Simulation summary

Calculations on a surface Mo atom (bonded to H, O and 10 Mo, and to O of the adsorbate; 1.1 Å below the adsorbate-free surface's top heavy atom) beside the adsorbed product of the step MeOH → OMe* + H* (MeOH dissociates at a bond to H) on Mo(110)-(2×1) with 0.5 ML of O in threefold hollow sites (coverage 0.89 × 10¹⁴ cm⁻²) with r2SCAN ΔSCF on r2SCAN+rVV10 geometries (remark: the product may have lower forms) yield a core-level Mo 3d5/2 binding energy (from the Fermi level, calibrated to one measured line) of 228.23 eV, a core-level Mo 3d5/2 binding-energy shift (relative to the substrate's own line) of 0.33 eV, an initial-state part of the Mo 3d5/2 shift (relative to the substrate's own line) of 0.45 eV and a final-state (screening) part of the Mo 3d5/2 shift (relative to the substrate's own line) of -0.12 eV.